* GaAl2P2Sb (space group I-4m2): PBEsol on HSE06 bands + SOC hole mobility at 300 K (in the basal plane) 720.8 cm²/(V s), hole mobility at 300 K (along c) 335.5 cm²/(V s), hole mobility at 300 K (along the stress) 335.5 cm²/(V s), hole mobility at 300 K (across the stress, on average) 720.8 cm²/(V s)
* rhombohedral Mg2SeTe (space group R-3m, No. 166): PBEsol on HSE06 bands + SOC hole mobility at 300 K (in the basal plane) 88.22 cm²/(V s), hole mobility at 300 K (along c) 7.408 cm²/(V s), hole mobility at 300 K (in the strained plane, on average) 88.22 cm²/(V s), hole mobility at 300 K (normal to the strained plane) 7.408 cm²/(V s)